[ωB97X-D3(BJ)] homogeneous gas reaction in which CuCl oxidatively adds CH3OH to afford CuH(CH3O)Cl (remark: a species has a lower, rearranged form; a species is a high-lying triplet, not what would really form): partial charge on the product's copper atom (Hirshfeld scheme) = 0.47 e
[ωB97X-D3(BJ)] homogeneous gas reaction in which CuCl oxidatively adds SiH4 to afford CuH(SiH3)Cl (remark: a species has a lower, rearranged form; a species is a high-lying triplet, not what would really form): partial charge on the product's copper atom (Hirshfeld scheme) = 0.39 e